r²SCAN+rVV10 gives the reaction Ru(dmbd)(CO)3 → Ru(dmbd)(CO)2* + CO* (dissociative adsorption; dmbd = 2,3-dimethylbutadiene) on (2×2) oxygen-covered Ru(0001) surface at 1/4 monolayer coverage in hcp sites (1.01 nm² cell) a Ru-C distance at the transition state (a bond that the reaction breaks) of 2.24 Å and a lower bound on the transition state's imaginary frequency of 159 cm-1.